Simulation summary

| Compound | Method | Work of separation [J/m2] | Work of adhesion (limited to the metal's work of cohesion) [J/m2] | Wetting angle θ [degrees] | Metal–substrate distance [angstrom] |
|---|---|---|---|---|---|
| Au(111) on NbC(110) (rock salt structure) | r²SCAN+rVV10 | 2.98 | 2.45 | 0 | 2.21 |